With r²SCAN, we obtain for tetragonal Cu2ScO4 in I41/a a density of 5.67 g/cm³, an energy above competing phases of 3 meV/atom and a cohesive energy of 5.13 eV/atom.